DFT results

Crystal	Space group	Method	Reflectance (450 nm) [%]	Reflectance (550 nm) [%]	Reflectance (633 nm) [%]	Reflectance (650 nm) [%]
hexagonal Zr<sub>6</sub>BSb<sub>2</sub>	No. 189	r2SCAN	38	53	55	55
hexagonal TaRhGe	No. 187	r2SCAN	64	53	57	57
rhombohedral Mg<sub>4</sub>Pd<sub>2</sub>PtAg	No. 166	r2SCAN	59	63	75	78
orthorhombic Sc<sub>2</sub>HfIr	No. 63	r2SCAN	46	51	53	53
orthorhombic Ca<sub>4</sub>InSnP<sub>2</sub>	No. 38	r2SCAN+rVV10	46	42	39	40
tetragonal Ti<sub>2</sub>PtCu	No. 123	r2SCAN	48	51	57	59
orthorhombic Sc<sub>5</sub>MgRh<sub>6</sub>	No. 71	r2SCAN	32	48	60	62
monoclinic YAu<sub>6</sub>Sn	No. 12	r2SCAN	63	70	72	72
hexagonal ZrSb	No. 194	r2SCAN+rVV10	43	45	41	41
Ca4Cu2Ga3	C2/m	r2SCAN	49	63	67	67
orthorhombic CaCuAs<sub>2</sub>	No. 63	r2SCAN	38	43	51	52
tetragonal SrMgIn<sub>2</sub>Ga	No. 119	r2SCAN	59	63	62	61
Ca3IrC4	C2/m	r2SCAN	34	29	32	32
Mn2Co	I4/mmm	r2SCAN	56	53	51	51
hexagonal Hf<sub>5</sub>Ge<sub>3</sub>B	No. 193	r2SCAN	50	48	44	44
BiIn4Te3	I4/mmm	r2SCAN+rVV10	62	53	51	51
hexagonal Au<sub>2</sub>Ga<sub>2</sub>Al	No. 194	r2SCAN	69	61	58	59
Fe2Rh4InAl	P4/mmm	r2SCAN	58	56	56	55
orthorhombic Zn<sub>13</sub>Al<sub>3</sub>	No. 38	r2SCAN	87	87	85	85
orthorhombic Ta<sub>2</sub>Nb<sub>3</sub>W<sub>3</sub>	No. 71	r2SCAN	53	55	57	58
tetragonal ordered BaIn<sub>0.5</sub>Ga<sub>3.5</sub>	No. 115	r2SCAN	63	58	58	58
tetragonal FeCoIr	No. 107	r2SCAN	49	54	58	58
hexagonal Mg<sub>2</sub>IrGa	No. 194	r2SCAN	53	52	44	43
tetragonal Zr<sub>2</sub>Ru<sub>5</sub>InB<sub>2</sub>	No. 127	r2SCAN	50	48	50	49